DFT results

Task: estimate the r2SCAN+rVV10 result for the band of the O-H stretch of weakly hydrogen-bonded OH bonded to Si (the lower in wavenumber of 2 such; one mode per cell) at the reacting site after the step O-Ru(C5H5)* + H2O + H2O → O-Ru(OH)* + CpH + H2O (earlier: RuCp2 binds at O-H and loses Cp as CpH) on α-cristobalite SiO2(101) with a single-silanol density of 4.9 nm⁻² (1.6 nm² cell) (remark: the product may have lower forms).
Answer: mean length of the stretching bonds 0.968 Å, Cartesian force constant between the bond's two atoms (along the bond) 47.5 eV/Å² and hydrogen-bond length from H to O 2.40 Å